DFT results

Ag2 La1 Y1 (No. 38) by r2SCAN => formation energy -0.3 eV/atom
W3Ta2Mo7 (Immm) by rev-vdW-DF2 (remark: doubtful: it includes the strain energy of another functional's geometry) => formation energy -0.1 eV/atom
Ba2 Fe1 Li1 (No. 160) by LDA => largest spin moment on one atom 2.480 μB
Au3Pd2In (P-6m2) by PET-OMat-S (machine-learned potential) => lowest optical phonon at the zone centre (negative if imaginary) 34.97 cm⁻¹
K2TlAsCl6 (R3), +1.6% biaxial strain in the (11-20) plane by r2SCAN => energy relative to the unstrained cell 0.947 meV/atom, mean in-plane stress, positive in tension 0.294 GPa
ZnBiI (Cmcm) by rVV10 (remark: without LO-TO splitting) => highest zone-center phonon frequency 175 cm-1
Sn2Bi2S5 (Cm) by N12 => mean electron effective mass 0.28 m_e
Ag1 Ga1 Ti1 Zn1 (No. 47) by r2SCAN+rVV10 => volume 16 Å³/atom